Calculated properties

[DFT-LDA] monoclinic AlInGa₄SeS₅ in Cm: electron effective mass = 0.19 m0
[r²SCAN] triclinic Ag₂CdSnTe₂SSe in P1 (remark: doubtful: the gap is so narrow that the bands may be inverted): electron effective mass = 0.06 m0
[PBEsol+D3(BJ)] monoclinic ordered GaTe₀.₅S₀.₅ in C2/m, free-standing 2D crystal, 1 layer: electron effective mass = 0.19 m0
[DFT-LDA] PoGa2Se4 in I4/m: electron effective mass = 0.23 m0
[vdW-DF-C09] KNa2YCl6 in R3 (remark: doubtful): electron effective mass = 5.42 m0
[MS2] beta-As2Te3 in R-3m, sheet, 1 layer: electron effective mass = 0.07 m0
[HISS] monoclinic Bi₂Sb₄S₃Te₆ in Cm, free-standing 2D crystal, 1 layer: electron effective mass = 0.17 m0
[mTASK] trigonal LiLaAg₂P₂ in P-3m1: electron effective mass = 0.23 m0
[TASK] NaZnHgGaO4 in I-4: electron effective mass = 0.28 m0
[GGA-PBEsol] MgSnP2O8 in C2/m: electron effective mass = 0.55 m0
[GGA-PBEsol] orthorhombic Ag₂HgSI₂ in Cmc2₁: electron effective mass = 0.21 m0
[optB88-vdW] triclinic BaI₄ in P-1 (remark: doubtful): electron effective mass = 1.73 m0
[HISS] triclinic LiLuSeS in P1 (remark: doubtful): electron effective mass = 0.40 m0
[r²SCAN] triclinic Li₄Cd₂Si₂SeS₅Te₂ in P1: electron effective mass = 0.27 m0
[HISS] monoclinic SnGeS₂Se₂ in P2₁/m (remark: doubtful): electron effective mass = 0.39 m0
[r²SCAN] rhombohedral Cd₃ZnS₃Te in R3m: electron effective mass = 0.15 m0
[AK13] rhombohedral ZnSiO₃ in R3c: electron effective mass = 0.36 m0
[MGGAC] rhombohedral CaMgP₂Se₆ in R3, free-standing 2D crystal, 4 layers: electron effective mass = 0.47 m0
[rSCAN] trigonal Ca₂In₂S₅ in P-3m1, free-standing 2D crystal, 2 layers: electron effective mass = 0.21 m0
[r²SCAN] orthorhombic YNbN₂O in Pmc2₁ (remark: doubtful): electron effective mass = 1.08 m0
[BEEF-vdW] rhombohedral MgLuAlO₄ in R3m: electron effective mass = 0.39 m0
[GGA-PBEsol] BaCu2HfSe4 in I222: electron effective mass = 0.48 m0
[HSE] NaLiScSbS4 in P2/m: electron effective mass = 0.49 m0
[GGA-PBEsol] orthorhombic Sr₂InGaO₅ in Ima2: electron effective mass = 0.29 m0
[GGA-PBEsol] monoclinic Cd₃HgZn₆S₁₀ in Pm: electron effective mass = 0.13 m0
[GGA-PBEsol] SrSnO2 in Pmmn (remark: doubtful): electron effective mass = 0.71 m0
[vdW-DF-cx] tetragonal K₂CdSnS₄ in I-42m: electron effective mass = 0.31 m0
[r²SCAN] YAgPb2S4 in P2/m (remark: doubtful): electron effective mass = 0.38 m0
[HSE] Os2SiGe in P21 (remark: doubtful): electron effective mass = 1.33 m0
[GAM] orthorhombic CsAu₂P in Cmcm: electron effective mass = 0.26 m0
[HLE17] trigonal InSbSSe₂ in P3m1, free-standing 2D crystal, 1 layer: electron effective mass = 0.21 m0
[r2SCAN+D3(BJ)+SOC] orthorhombic SnHg₃Se₄ in Pmn2₁: electron effective mass = 0.34 m0